Simulation summary

We ran ωB97X-D3(BJ) on the bimolecular gas-phase addition step SiH<sub>4</sub> + OsO<sub>4</sub> → OsO<sub>2</sub>(SiH<sub>3</sub>O)(OH) and found that its H-Si distance (broken bond, in the product) is 3.69 Å, its H-Si Mayer bond order (broken bond, in the product) is 0.00, its H-O distance (new bond in the product) is 0.98 Å, its H-O Mayer bond order (new bond in the product) is 0.94, its Si-O distance (new bond in the product) is 1.67 Å and its Si-O Mayer bond order (new bond in the product) is 1.04.